DFT results

MoP [P3m1], Bi substituting for Mo, 1 in 18
functional: OFR2
near-Fermi-level density of states (DOS, window half-width ≈ 0.4 eV): 0.409 states/eV per atom

Mg$_3$AgZn$_8$ [No. 156]
functional: BEEF-vdW
near-Fermi-level density of states (DOS, window half-width ≈ 0.4 eV): 0.266 states/eV per atom

HfNbN$_2$ [No. 187], carbon-on-nitrogen substitution (next to 3 Hf and 3 Nb), on 1 of 24 sublattice sites
functional: optB88-vdW
near-Fermi-level density of states (DOS, window half-width ≈ 0.4 eV): 0.298 states/eV per atom

La$_5$Co$_2$Sn [No. 69]
functional: SG4
near-Fermi-level density of states (DOS, window half-width ≈ 0.4 eV): 1.010 states/eV per atom

Pt2S3 [C2/m]
functional: GFN1-xTB (tight binding)
near-Fermi-level density of states (DOS, window half-width ≈ 0.4 eV): 0.276 states/eV per atom

Rb$_2$KPdF$_6$ [No. 87]
functional: optB88-vdW
near-Fermi-level density of states (DOS, window half-width ≈ 0.4 eV): 0.320 states/eV per atom

Sc$_4$AuSe$_3$ [No. 13], neutral interstitial hydrogen, supercell of 32 atoms
functional: DFT-LDA
near-Fermi-level density of states (DOS, window half-width ≈ 0.4 eV): 0.549 states/eV per atom

Nb3Ir [Pm-3n], Ga substituting for Ir, 1 in 8
functional: HISS
near-Fermi-level density of states (DOS, window half-width ≈ 0.4 eV): 0.484 states/eV per atom

ZrTa$_3$Ir$_4$Si$_4$ [No. 6]
functional: mBEEF
near-Fermi-level density of states (DOS, window half-width ≈ 0.4 eV): 0.400 states/eV per atom

Zr$_6$BI$_{12}$ [No. 148], lead-on-zirconium substitution, on 1 of 12 sublattice sites
functional: HSE06 hybrid DFT
remark: doubtful: the average over energy may be far from the value at the Fermi level itself, and can even change the other way
near-Fermi-level density of states (DOS, window half-width ≈ 0.4 eV): 0.031 states/eV per atom

NbMoCr$_2$N$_2$ [No. 99], neutral niobium-on-chromium antisite (site 2 of 2), supercell of 24 atoms
functional: DFT (PBEsol)
near-Fermi-level density of states (DOS, window half-width ≈ 0.4 eV): 0.454 states/eV per atom

Y$_6$FeSb$_2$ [No. 189], tin-on-antimony substitution, Sn doping level: 16.7%
functional: HSE06 hybrid DFT
near-Fermi-level density of states (DOS, window half-width ≈ 0.4 eV): 0.576 states/eV per atom
spin polarization around the Fermi energy: -12.67 %
cell spin magnetic moment: 1.572 Bohr magnetons
maximum local spin moment: 2.931 Bohr magnetons

AgCu$_3$ [No. 12]
functional: DFT (PBEsol)
near-Fermi-level density of states (DOS, window half-width ≈ 0.4 eV): 0.291 states/eV per atom

Y$_4$Ag$_3$Zn [No. 123], tin-on-zinc substitution, on 1 of 4 sublattice sites
functional: r2SCAN meta-GGA
near-Fermi-level density of states (DOS, window half-width ≈ 0.4 eV): 0.714 states/eV per atom

Hf$_4$FeP [No. 124], arsenic-on-phosphorus substitution, on 1 of 4 sublattice sites
functional: r2SCAN meta-GGA
near-Fermi-level density of states (DOS, window half-width ≈ 0.4 eV): 0.837 states/eV per atom

NbMo3C2N2 [P-6m2], neutral Mo vacancy (next to 6 C), 32-atom cell
functional: r2SCAN+D3(BJ)-ATM
near-Fermi-level density of states (DOS, window half-width ≈ 0.4 eV): 0.341 states/eV per atom

Pd$_5$Al$_6$ [No. 12], neutral palladium-on-aluminum antisite (13-fold site), supercell of 33 atoms
functional: r2SCAN+D3(BJ)-ATM
near-Fermi-level density of states (DOS, window half-width ≈ 0.4 eV): 0.329 states/eV per atom

NbWMo$_2$Se$_8$ [No. 44], neutral tungsten-on-selenium antisite (site 2 of 4), supercell of 24 atoms
functional: r2SCAN+rVV10
near-Fermi-level density of states (DOS, window half-width ≈ 0.4 eV): 0.416 states/eV per atom

Ba2CuGeSi2 [Fmmm], neutral Si vacancy, 24-atom cell
functional: r2SCAN+SOC
near-Fermi-level density of states (DOS, window half-width ≈ 0.4 eV): 0.403 states/eV per atom

MoPd2 [Immm]
functional: r2SCAN meta-GGA
near-Fermi-level density of states (DOS, window half-width ≈ 0.4 eV): 0.635 states/eV per atom

ZrPt$_2$Si$_2$ [No. 129], neutral interstitial zirconium, supercell of 40 atoms
functional: r2SCAN meta-GGA
remark: doubtful
near-Fermi-level density of states (DOS, window half-width ≈ 0.4 eV): 0.396 states/eV per atom

La$_9$ScSn$_2$ [No. 123]
functional: HSE06 hybrid DFT
near-Fermi-level density of states (DOS, window half-width ≈ 0.4 eV): 0.992 states/eV per atom

Sc8C3NS3 [R-3m]
functional: mBEEF
remark: doubtful: the average over energy may be far from the value at the Fermi level itself, and can even change the other way
near-Fermi-level density of states (DOS, window half-width ≈ 0.4 eV): 0.273 states/eV per atom

YScGa [No. 129]
functional: PBEsol+SOC
near-Fermi-level density of states (DOS, window half-width ≈ 0.4 eV): 1.268 states/eV per atom